Calculated properties

magnesium oxide (MgO), Ti_Mg-H_i, charge +1, atom: Mg with 1 H at 1.92 Å and 6 O at 2.05 to 2.26 Å, 1.9 Å from the defect; PBEsol ΔSCF on r2SCAN geometries (remark: such values missed their lab check, which had only other elements; the frozen core may make Mg's shifts 10 to 20% too large); Mg 2p BE shift vs. pristine crystal 0.66 eV